[DD-PBE0 on HSE06 geometries] monoclinic ZrO2 (P21/c), La_Zr, charge 0, spin 1/2, about C1 symmetry, nucleus: Zr with 7 O at 2.03 to 2.47 Å, 2.05 Å from the atom with the most spin (remark: a lower, rearranged state exists): C_Q(⁹¹Zr) = 28.6 MHz, net spin within the atom's Voronoi cell = -0.015 electrons
[DD-PBE0 on HSE06 geometries] ZrHfO4 (Pc), O_i-H_i associate, polar orthorhombic phase, Hf and Zr in alternate (001) planes, charge 0, spin 1/2, about C1 symmetry, nucleus: Zr with 8 O at 2.08 to 2.25 Å, 2.23 Å from the atom with the most spin (remark: this charge is never the stable one): C_Q(⁹¹Zr) = 23.7 MHz, net spin within the atom's Voronoi cell = -0.011 electrons